Computed values

Ge replacing Al paired with Ge replacing Al in 2H-AlN (charge state +1, total spin 1/2, point group approx. Cs) was studied in r2SCAN on HSE06 geometries (remark: this charge is never the stable one), where its sum of Al atomic spin populations equals 0.10 electrons, its sum of Ge atomic spin populations equals 0.31 electrons and its sum of N atomic spin populations equals 0.59 electrons.